Simulation summary

single-layer TiOCl$_2$ with the NbOI$_2$-type structure, uniform P reversal, clamped lattice; HSE06 on r²SCAN+rVV10 geometries (remark: not checked against measurements; not at this method's own saddle); switching barrier 171.67 meV per 8-atom cell